Simulation summary

| formula | space group | method | Fermi-level density of states [per eV per atom] |
|---|---|---|---|
| Hf2S4Ti | C2/m | r²SCAN | 0.35 |
| Ba3LaO9Pt2 | C2/c | r²SCAN | 0.40 |
| YScPtCu | Amm2 | r²SCAN | 0.64 |
| Heusler InMgPd2 | - | r²SCAN | 0.35 |
| Pd5ZnP | P4/mmm | r²SCAN | 0.30 |
| NbV3W4 | P4/mmm | r²SCAN | 0.77 |
| Al4BaCo | Pmma | r²SCAN | 0.44 |
| Ba2ZnGa4Si3 | P-4m2 | r²SCAN | 0.26 |
| AgAu2Ca3 | P4/mmm | r²SCAN | 0.72 |
| Ni9SiV2 | P4/mmm | r²SCAN | 0.82 |
| Ag3Au2Sr2 | C2/m | r²SCAN | 0.31 |
| Ca2Mg3Ni2 | C2/m | r²SCAN | 0.57 |
| WRh2Zn | P4/mmm | r²SCAN | 0.49 |
| B2DyFe2 | I4/mmm | r²SCAN | 0.33 |
| Cu2Ga2Zn7 | C2/m | r²SCAN | 0.26 |
| CoNiScTi | F-43m | r²SCAN | 0.97 |
| GeNi2Se3 | Imm2 | r²SCAN | 0.59 |
| Ba3Pd2Zn4 | C2/m | r²SCAN | 0.57 |
| Au3La2Ni | Pmm2 | r²SCAN | 0.72 |
| Cr5Mn | C2/m | r²SCAN | 0.55 |
| La3AgSi2 | Pnma | r²SCAN | 0.38 |
| ordered Mn2NiGe0.5Si0.5 | P-4m2 | r²SCAN | 0.44 |
| ScZr8 | I4/mmm | r²SCAN | 1.49 |
| GaTe2Y | R-3m | r²SCAN+rVV10 | 0.014 |